We ran PBE+D3 on the zinc blende CdO (110) surface (10.9 Å slab) and found that its ionization energy is 5.68 eV.
We ran HSE06 on a sheet of SbAs3N4 (remark: doubtful) and found that its ionization energy is 5.41 eV.
When a sheet of Ga2TeSe (R3m) (2 layers) is calculated with revPBE+D3(BJ) (remark: doubtful), the ionization energy is 4.73 eV.
When the (001) surface of GeSiO4 (C2) (19.0 Å film) is calculated with RPBE, the ionization energy is 7.78 eV.